According to DFT-PBEsol, an Au_Al center in wurtzite AlN (space group P63mc, #186) (uncharged, 2 unpaired e⁻) (remark: its small supercell probably lowers the symmetry; rough, as its electronic state depends on the k-points) has a shortest Au–N distance around Au (×2) of 2.12 Å, an interatomic distance r(Au–N) to the 3rd closest N atom of 2.15 Å and an Au–N distance (4th nearest N atom) of 2.17 Å.